Calculated properties

With r2SCAN on HSE06 geometries, we obtain for S_O in β-gallium(III) oxide (charge +1, spin 1/2, on the O site with 3 Ga at a mean 1.91 Å, about C1 symmetry, nucleus: O with 3 Ga at 1.87 to 2.06 Å, 2.54 Å from the atom with the most spin) (remark: this charge is never the stable one; in a test radical the isotropic part was over 25% off the all-electron value) an isotropic ¹⁷O hyperfine coupling a of -80.8 MHz and an axial ¹⁷O hyperfine coupling b (A∥ = a + 2b) of -42.3 MHz.
Calculations on a W_Hf-F_O pair in HZO [No. 7] (polar orthorhombic phase, Hf and Zr in alternate (001) planes, charge -1, spin 1, on the O site with 2 Hf and 1 Zr at a mean 2.11 Å, about C1 symmetry, nucleus: O with 2 Zr at 1.99 to 2.10 Å and 1 W at 2.06 Å, 2.06 Å from the atom with the most spin) with r2SCAN on HSE06 geometries (remark: in a test radical the isotropic part was over 25% off the all-electron value) yield an isotropic ¹⁷O hyperfine coupling a of -5.49 MHz and an axial ¹⁷O hyperfine coupling b (A∥ = a + 2b) of -3.10 MHz.
Calculations on a V_O-Mg_Hf pair in polar orthorhombic hafnia [No. 29] (charge +1, spin 1/2, on the O site with 3 Hf at a mean 2.10 Å, about C1 symmetry, nucleus: O with 3 Hf at 2.09 to 2.12 Å, 2.62 Å from the atom with the most spin) with r2SCAN on HSE06 geometries (remark: this charge is never the stable one; the electron may be partly the host's own; in a test radical the isotropic part was over 25% off the all-electron value) yield an isotropic ¹⁷O hyperfine coupling a of -7.00 MHz and an axial ¹⁷O hyperfine coupling b (A∥ = a + 2b) of -6.85 MHz.
Calculations on a La_Zr-Al_Zr pair in m-zirconium dioxide (charge -1, spin 1/2, about C1 symmetry, nucleus: O with 1 Al at 1.88 Å, 1 O at 2.12 Å, 1 Zr at 2.15 Å and 1 La at 2.50 Å, with the most spin) with r2SCAN on HSE06 geometries (remark: this charge is never the stable one; in a test radical the isotropic part was over 25% off the all-electron value) yield an isotropic ¹⁷O hyperfine coupling a of -89.5 MHz and an axial ¹⁷O hyperfine coupling b (A∥ = a + 2b) of -77.7 MHz.
With PBEsol on HSE06 geometries, we obtain for an O_i-Zr_Y pair in bixbyite yttria (charge 0, spin 1/2, on the Y site with 6 O at a mean 2.28 Å, about C1 symmetry, nucleus: O with 4 Y at 2.23 to 2.32 Å, 2.82 Å from the atom with the most spin) (remark: this charge is never the stable one) an isotropic ¹⁷O hyperfine coupling a of -4.24 MHz, an axial ¹⁷O hyperfine coupling b (A∥ = a + 2b) of -6.44 MHz, a quadrupole coupling eQVzz/h of ¹⁷O of -0.69 MHz and a net spin on the atom (in its Voronoi cell) of 0.040 electrons.
With PBEsol on HSE06 geometries, we obtain for a N_O-Mg_Al pair in corundum (aluminum oxide) (charge +1, spin 1/2, about C1 symmetry, nucleus: O with 4 Al at 1.83 to 2.00 Å, 2.44 Å from the atom with the most spin) an isotropic ¹⁷O hyperfine coupling a of -3.84 MHz, an axial ¹⁷O hyperfine coupling b (A∥ = a + 2b) of -9.44 MHz, a quadrupole coupling eQVzz/h of ¹⁷O of 2.42 MHz and a net spin on the atom (in its Voronoi cell) of 0.055 electrons.
Calculations on Ru on Ti's site in rutile TiO2 [P42/mnm] (charge -1, spin 1/2, about D2h symmetry, nucleus: O with 2 Ti at 1.86 to 1.94 Å and 1 Ru at 2.05 Å, 2.05 Å from the atom with the most spin, mean of 4 alike) with HSE06 yield an isotropic ¹⁷O hyperfine coupling a of -0.24 MHz, an axial ¹⁷O hyperfine coupling b (A∥ = a + 2b) of -2.62 MHz, a quadrupole coupling eQVzz/h of ¹⁷O of -3.48 MHz, a field-gradient asymmetry η of 0.60, a net spin on the atom (in its Voronoi cell) of 0.013 electrons and a net p spin on the atom (in its PAW sphere) of 0.006 electrons.
Calculations on Ir_Ga in IGZO [No. 10] (Ga and Zn ordered in rows, charge 0, spin 1, about Cs symmetry, nucleus: O with 1 Ga at 1.86 Å, 1 Zn at 1.99 Å and 1 Ir at 2.02 Å, 2.02 Å from the atom with the most spin, mean of 2 alike) with HSE06 yield an isotropic ¹⁷O hyperfine coupling a of -22.5 MHz, an axial ¹⁷O hyperfine coupling b (A∥ = a + 2b) of 4.75 MHz, a quadrupole coupling eQVzz/h of ¹⁷O of 6.02 MHz, a field-gradient asymmetry η of 0.54, a net spin on the atom (in its Voronoi cell) of 0.125 electrons and a net s spin on the atom (in its PAW sphere) of 0.005 electrons.
With HSE06, we obtain for Zn_Mg in magnesium oxide (charge +1, spin 1/2, about D2h symmetry, nucleus: O with 6 Mg at 2.08 to 2.12 Å, 3.0 Å from the atom with the most spin, mean of 4 alike) an isotropic ¹⁷O hyperfine coupling a of -0.59 MHz, an axial ¹⁷O hyperfine coupling b (A∥ = a + 2b) of -1.76 MHz, a quadrupole coupling eQVzz/h of ¹⁷O of -0.34 MHz, a field-gradient asymmetry η of 0.50, a net spin on the atom (in its Voronoi cell) of 0.010 electrons and a net p spin on the atom (in its PAW sphere) of 0.009 electrons.
Calculations on S on O's site next to Zr on Si's site in alpha-quartz SiO2 [P3221] (charge -1, spin 1/2, about C1 symmetry, nucleus: O with 2 Si at 1.60 to 1.63 Å, 3.64 Å from the atom with the most spin) with DD-PBE0 on HSE06 geometries yield an isotropic ¹⁷O hyperfine coupling a of -23.7 MHz, an axial ¹⁷O hyperfine coupling b (A∥ = a + 2b) of -1.37 MHz, a quadrupole coupling eQVzz/h of ¹⁷O of -5.30 MHz and a net spin on the atom (in its Voronoi cell) of 0.036 electrons.
With DD-PBE0 on HSE06 geometries, we obtain for a Hf_Ge-Al_Ge pair in α-quartz germania (charge 0, spin 1/2, about C1 symmetry, nucleus: O with 1 Al at 1.81 Å and 1 Hf at 2.03 Å, with the most spin) (remark: HSE06, which gave the structure, may spread the hole too far) an isotropic ¹⁷O hyperfine coupling a of -49.7 MHz, an axial ¹⁷O hyperfine coupling b (A∥ = a + 2b) of -115 MHz, a quadrupole coupling eQVzz/h of ¹⁷O of -13.6 MHz and a net spin on the atom (in its Voronoi cell) of 0.774 electrons.